Within B3PW91, Al3PSb2 [I-4m2] (biaxially strained by -4.5% in the (001) plane, cell otherwise fixed) is found to have a theoretical direct gap E_g,dir of 1.830 eV.
BaTiF6 [Fm-3m] was studied in r²SCAN+rVV10+SOC, where its theoretical direct gap E_g,dir equals 5.536 eV.
Within M05-2X, MgSc2GeO6 [P-3m1] (+1.6% biaxial strain in the (0001) plane, other dimensions held) is found to have a theoretical direct gap E_g,dir of 3.227 eV.
RaSrMgMoO6 [F-43m] (at the lattice parameters of BaSrMgMoO6) was studied in HSE06, where its theoretical direct gap E_g,dir equals 3.642 eV.
Within DD-r²SCANH, Li2Mg2AlGaO6 [C2] is found to have a theoretical direct gap E_g,dir of 7.921 eV.
Within HSE06, double perovskite Ba2ScNbO6 [Fm-3m] is found to have a theoretical direct gap E_g,dir of 4.239 eV.
LiRhSe2 [P-3m1] was studied in PBEsol, where its theoretical direct gap E_g,dir equals 0.530 eV.
KVOBr3Cl [P1] (biaxially strained by +1.5% in the (001) plane, cell otherwise fixed) was studied in PBEsol, where its theoretical direct gap E_g,dir equals 0.867 eV.
Within HSE06, CaMg2CdO4 [Cmmm] (+3% biaxial strain in the (001) plane) is found to have a theoretical direct gap E_g,dir of 4.101 eV.
Within DD-r²SCANH, HfSeH2 [R3m] is found to have a theoretical direct gap E_g,dir of 1.310 eV.
Within HLE17, Al6P3As2Sb [P3m1] is found to have a theoretical direct gap E_g,dir of 1.109 eV.
AlGa3Se4F4 [P3m1] (at the lattice parameters of AlGa3S4F4) was studied in PBEsol+D3, where its theoretical direct gap E_g,dir equals 2.836 eV.